## thermal ALD of CoSi on Co/Si-terminated CoSi(100) using CoCl₂(tmeda) followed by SiH₂Cl₂, doses: 10 Pa for 2 s then 100 Pa for 10 s, with 5 s purges, tmeda: tetramethylethylenediamine
a mean-field microkinetic model on rev-vdW-DF2 (worse than guessing on published processes) results
remark: this model missed its lab check; growth from the precursor alone may be false; the precursor already loosens a ligand as it lands; the model has no sink for the precursor's carbon, so any that stays limits growth; some by-products' volatility is assumed; no growth of CoSi; that may be false, as this functional puts deposition too far uphill
net Co atom uptake per ALD cycle at 100 °C: 0.00 atoms/nm²
net Si atom uptake per ALD cycle at 100 °C: 0.00 atoms/nm²

## thermal CoSi₂ ALD on Si-terminated CoSi₂(111) with CoCl₂(tmeda) as the cobalt precursor and Si₃H₈ as the subsequent co-reactant, doses: 10 Pa for 2 s then 100 Pa for 10 s, with 5 s purges, tmeda: tetramethylethylenediamine
a mean-field microkinetic model on r²SCAN+rVV10//rev-vdW-DF2 (worse than guessing on published processes) results
remark: this model missed its lab check; growth from the precursor alone may be false; the precursor already loosens a ligand as it lands; the model has no sink for the precursor's carbon, so any that stays limits growth; some by-products' volatility is assumed; saturation is unsure, as dense layers rebuild the surface; no growth of CoSi2; that may be false, as this functional puts deposition too far uphill
net Co atom uptake per ALD cycle at 200 °C: 0.012 atoms/nm²
net Si atom uptake per ALD cycle at 200 °C: 0.024 atoms/nm²